Calculated properties

When an O atom (bonded to 1 In, 2 Ga and 1 Zn at 1.89 to 2.31 Å) in a-InGaZnO4 at a low density of 5.24 g/cm³ (pristine structure from quench run 5) is calculated with HSE06 on r2SCAN geometries (remark: such values missed their lab check; a learned potential made the glass), the C_Q (e²qQ/h) of ¹⁷O is 2.84 MHz.